First-principles data

An atomically thin sheet of MoSeTe (+1.5% biaxial strain in its plane) was studied in PBEsol, where its average distance from each atom to its closest neighbor equals 2.599 Å, its distance between the outermost atomic planes equals 3.887 Å, its minimum first-shell coordination distance d_min of Mo equals 2.500 Å and its maximum first-shell bond length around molybdenum equals 2.846 Å.

Within PBEsol, C14 ScFe2 (P63/mmc) (-3% biaxial strain in the (10-10) plane, other dimensions held) is found to have an average distance from each atom to its closest neighbor of 2.470 Å, a minimum first-shell coordination distance d_min of Fe of 2.300 Å and a maximum first-shell bond length around iron of 2.429 Å.